* ScLiTe2 (Pmma): r2SCAN+D3(BJ) E − E(P-3m1 ordering) 70.41 meV per atom
* ZrSi3S8 (C2/m): HSE06+D3(BJ) (remark: doubtful: it includes the strain energy of another functional's geometry) E − E(P-3m1 ordering) 0.742 meV per atom
* Sn4CuAuNi2 (P-31m): HSE06 hybrid DFT (remark: doubtful: it includes the strain energy of another functional's geometry) E − E(P-3m1 ordering) 9.186 meV per atom
* Zn2LaSrSi2 (Pmma): N12 (remark: doubtful: it includes the strain energy of another functional's geometry) E − E(P-3m1 ordering) 22.14 meV per atom
* GaInAg2O4 (P312): WC E − E(P-3m1 ordering) -23.06 meV per atom